Computed values

When an O atom (bonded to 2 In and 2 Zn; to 3 In and 2 Zn without the defect; 3.24 Å from the defect) at an O vacancy (charge +2; the missing O was bonded to 1 In, 1 Ga and 2 Zn; nearest metals Zn at 2.0 Å, Zn at 2.3 Å, In at 2.6 Å, Ga at 2.9 Å and Ga at 3.2 Å) in amorphous multicomponent oxide with In, Ga and Zn cations in a mole ratio of 5:1:3 is calculated with HSE06 on r2SCAN geometries (remark: such values missed their lab check; a learned potential made the glass; includes a lasting rearrangement of the glass), the oxygen-17 quadrupolar coupling C_Q is 1.94 MHz. When an O atom (bonded to 2 In and 1 Ga at 1.97 to 2.07 Å) in amorphous multicomponent oxide with In, Ga and Zn cations in a mole ratio of 2:1:1 (pristine, quenched model 1) is calculated with HSE06 on r2SCAN geometries (remark: such values missed their lab check; a learned potential made the glass), the oxygen-17 quadrupolar coupling C_Q is 4.39 MHz. When an O atom (bonded to 2 In and 1 Ga; 2.62 Å from the defect) at interstitial H (charge -1; as H on metal; nearest metals In at 1.8 Å, Zn at 2.0 Å, In at 2.2 Å, In at 2.7 Å and Zn at 2.8 Å) in amorphous InGaZnO4 is calculated with HSE06 on r2SCAN geometries (remark: such values missed their lab check; a learned potential made the glass; usually not the lowest form at this charge), the oxygen-17 quadrupolar coupling C_Q is 5.81 MHz. We ran LAK on r2SCAN geometries on an O atom (neighbours Zn at 2.03 Å (which has 4 O), In at 2.12 Å (6 O), In at 2.14 Å (5 O), Zn at 2.23 Å (4 O); 3.64 Å from the defect) at an O vacancy holding two H (charge 0; as two H on metals; the missing O was bonded to 2 In, 1 Ga and 1 Zn; nearest metals In at 2.1 Å, In at 2.1 Å, Ga at 2.3 Å, Zn at 2.8 Å and Ga at 3.3 Å) in amorphous multicomponent oxide with In, Ga and Zn cations in a mole ratio of 3:1:2 (remark: such values missed their lab check; a learned potential made the glass; includes a lasting rearrangement of the glass) and found that its oxygen-17 quadrupolar coupling C_Q is 2.36 MHz and its η (EFG) is 0.55. We ran LAK on r2SCAN geometries on an O atom (bonded to 1 In and 3 Zn at 1.98 to 2.11 Å) in amorphous indium zinc oxide with an atomic In:Zn ratio of 1:5 (pristine, quenched model 2) (remark: such values missed their lab check; a learned potential made the glass) and found that its oxygen-17 quadrupolar coupling C_Q is -2.33 MHz. When an O atom (bonded to 1 In and 3 Zn at 1.96 to 2.22 Å) in amorphous multicomponent oxide with In, Ga and Zn cations in a mole ratio of 1:1:2 (pristine, quenched model 1) is calculated with LAK on r2SCAN geometries (remark: such values missed their lab check; a learned potential made the glass), the oxygen-17 quadrupolar coupling C_Q is -2.23 MHz.